Calculated properties

Within r²SCAN, orthorhombic Sc2Ga2InN5 (space group Immm) (remark: doubtful: the cell and its end members may not have kept one structure) is found to have a mixing energy relative to Sc4InN5 and Ga4InN5 in the Immm structure of 38.78 meV atom⁻¹.